Within r2SCAN+rVV10, PdSbTe (space group P213) is found to have an electric field gradient Vzz at the Sb site of 21.42 10²¹ V/m², an antimony quadrupole asymmetry parameter of 0.00 and a highest ¹²¹Sb NQR frequency of 84.4 MHz.